## AlVO4 (space group P3121)
r2SCAN results
crystal density: 2.53 g/cm^3
signed distance to the hull of all other phases (positive above): 32 meV per atom
cohesion energy: 6.10 eV/atom

## CsZr₁₆Se₁₈ (space group Pmm2)
r2SCAN results
crystal density: 6.44 g/cm^3
signed distance to the hull of all other phases (positive above): 22 meV per atom
cohesion energy: 5.47 eV/atom
DOS(E_F): 0.16 per eV per atom

## karrooite (MgTi2O5) (space group Cmcm)
r2SCAN+U results
crystal density: 3.64 g/cm^3
signed distance to the hull of all other phases (positive above): -1 meV per atom
lab value: density 3.66 g/cm³

## ScHf3C3N (space group Pm-3m)
r2SCAN results
crystal density: 10.69 g/cm^3
signed distance to the hull of all other phases (positive above): 120 meV per atom
cohesion energy: 7.58 eV/atom
DOS(E_F): 0.13 per eV per atom

## Ba₇CuIr₈F₄₈ (space group P1)
r2SCAN results
crystal density: 6.30 g/cm^3
signed distance to the hull of all other phases (positive above): 21 meV per atom
cohesion energy: 4.41 eV/atom

## hexagonal Ge2Sb2Te5 (space group P-3m1)
r2SCAN+rVV10 results
crystal density: 6.32 g/cm^3
signed distance to the hull of all other phases (positive above): 20 meV per atom
cohesion energy: 3.00 eV/atom
lab value: density 6.441 g/cm³ (trigonal, X-ray density)

## LiInSe₂ (space group I4₁/amd)
r2SCAN+rVV10 results
crystal density: 5.37 g/cm^3
signed distance to the hull of all other phases (positive above): 76 meV per atom
cohesion energy: 3.37 eV/atom
lab value: LiInSe2 (orthorhombic, Pna21): density 4.47 g/cm³

## Ti₁₃N₁₆ (space group I4̄3m)
r2SCAN results
crystal density: 4.73 g/cm^3
signed distance to the hull of all other phases (positive above): 38 meV per atom
cohesion energy: 6.49 eV/atom
DOS(E_F): 0.29 per eV per atom

## ordered Mg₀.₅Cd₀.₅S (space group Pna2₁)
r2SCAN+rVV10 results
crystal density: 3.52 g/cm^3
signed distance to the hull of all other phases (positive above): 25 meV per atom
cohesion energy: 3.54 eV/atom

## LiF (space group Fm-3m)
r2SCAN+rVV10 results
crystal density: 2.75 g/cm^3
signed distance to the hull of all other phases (positive above): -767 meV per atom
cohesion energy: 4.46 eV/atom
lab value: density 2.6 g/cm³ (rock-salt), cohesive energy 849 kJ/mol (298 K, enthalpy of atomization at 25 C)

## Cu₂HgSnTe₄ (space group P2₁/m), spin polarization neglected
r2SCAN+rVV10 results
crystal density: 6.75 g/cm^3
cohesion energy: 2.92 eV/atom
DOS(E_F): 0.054 per eV per atom
lab value: Cu2HgSnTe4 (tetragonal, I-42m): density 6.66 g/cm³ (directly measured density)

## Sn₅Sb₆ (space group R3̄m)
r2SCAN results
crystal density: 6.75 g/cm^3
signed distance to the hull of all other phases (positive above): 33 meV per atom
cohesion energy: 2.85 eV/atom
DOS(E_F): 0.37 per eV per atom